First-principles data

| formula | space group | theory | remark | ΔE (vs. P63/m phase) [meV per atom] |
|---|---|---|---|---|
| gamma-Si3N4 | Fd-3m | LDA | doubtful: it includes the strain energy of another functional's geometry | 69.42 |
| spinel Sn3N4 | Fd-3m | PBEsol | - | -148.1 |
| gamma-Ge3N4 | Fd-3m | PBEsol | doubtful | 58.20 |